With DFT-PBEsol, we obtain for TiNbSb [P4/nmm] an enthalpy of formation of -0.36 eV per atom.

Calculations on U2Ni3Al [P63/mmc] (+1.6% uniaxial deformation along [11-20]) with DFT-PBEsol yield an avg. transverse strain εT of -0.484 %.

Calculations on InAl2 [P-3m1] (-2% (0001) biaxial strain) with WC yield a volume of 19.2 A^3/atom.

Calculations on CaSnCl4 [C2/m] with DD-RSH-CAM yield a calculated lowest direct bandgap of 4.980 eV.

Calculations on ordered Mg0.25Cd0.75Te [P-4m2] with DFT (LDA) yield an electron effective mass of 0.09 m0.

Calculations on Cd2Ge2PBi2As [P1] (P1 configuration, 50% heteroatomic pairs) with SevenNet-l3i5 (machine-learned potential) yield a polycrystalline transverse sound velocity of 1.147 km/s and a Debye characteristic temperature from elastic data of 124.4 K.

Calculations on GeSi5 [P3m1] (-1.2% uniaxial deformation along [11-20]) with Tersoff (force field) yield an E_strain of 1.299 meV per atom and a uniaxial normal stress (compression negative) of -1.684 GPa.

Calculations on Mg2MoO5 [Cmcm] with MACE-MPA-0 (machine-learned potential) yield a volume of 12.4 A^3/atom.